First-principles data

Within HSE06 on r2SCAN geometries, a Ga atom (with a share of the trapped electrons; neighbours O at 1.87, 1.88 and 1.95 Å; nearest metal Zn at 2.72 Å; 1.56 Å from the defect) at an O vacancy (charge 0; the missing O was bonded to 1 Ga and 2 Zn; nearest metals Ga at 1.6 Å, Zn at 1.7 Å, Zn at 1.8 Å, In at 3.0 Å and Ga at 3.4 Å) in amorphous InGaZnO_x (In/Ga/Zn molar ratio 5/1/3) (remark: such values missed their lab check; a learned potential made the glass) is found to have a ⁷¹Ga quadrupolar coupling constant C_Q of 14.9 MHz and a quadrupolar asymmetry parameter ηQ of 0.15.